Formula; Space group; Theory; Result
tetragonal In₈LuP₉S₃₆; I-4; r²SCAN+rVV10; "largest e33 over all crystal orientations 0.30 C/m²; d33,max 12.7 pC/N; maximum piezoelectric voltage constant g33 149.5 mV m/N; largest shear component of the piezoelectric tensor dij 42.6 pC/N; hydrostatic piezoelectric coefficient dh 0.0 pC/N; largest transverse piezoelectric stress coefficient e31,f of a film clamped in plane 0.47 C/m²"
tetragonal NiBaGeN; P4/nmm; r²SCAN; r2SCAN square-wire resistivity ρ (w = 8 nm, T = 300 K) 91.0 uOhm cm